At the RPBE on r²SCAN geometries level, one impact of a neutral 15 eV Ar atom on clean Si(100) surface with the p(2×2) buckled-dimer reconstruction (incident along the normal, on a line that passes 1.79 Å from Si at the top and 0.84 Å from Si 1.4 Å below the top, slab at 0 K) (remark: not checked against measurements; one trajectory, not a mean; too near zero to tell its sign) shows a reaction energy for initial slab + free projectile → relaxed slab + outgoing species at rest of 0.16 eV. According to RPBE on r²SCAN geometries, one impact of a neutral 25 eV Ar atom on pristine monoclinic HfO2(-111) (incident along the normal, on a line that passes 0.80 Å from O 1.2 Å below the top and 1.59 Å from Hf 1.2 Å below the top, slab at 0 K) (remark: not checked against measurements; one trajectory, not a mean) has a reaction energy for initial slab + free projectile → relaxed slab + outgoing species at rest of 1.14 eV. At the r²SCAN+rVV10 on r²SCAN geometries level, one impact of a neutral 25 eV Ar atom on bare Si0.5Ge0.5(100), with buckled dimers (p(2×2)) (incident along the normal, aimed at a point 0.1 Å from the middle of the widest gap between the top atoms, on a line that passes 0.51 Å from Ge 2.9 Å below the top and 1.52 Å from Ge 4.3 Å below the top, slab at 0 K) (remark: not checked against measurements; one trajectory, not a mean; too near zero to tell its sign) shows a reaction energy for initial slab + free projectile → relaxed slab + outgoing species at rest of 0.00 eV. At the r2SCAN level, one impact of a neutral 25 eV He atom on bare W(100) surface (incident along the normal, on a line that passes 1.46 Å from W at the top and 1.59 Å from W at the top, slab at 0 K) (remark: not checked against measurements; one trajectory, not a mean; too near zero to tell its sign) shows a reaction energy for initial slab + free projectile → relaxed slab + outgoing species at rest of 0.00 eV.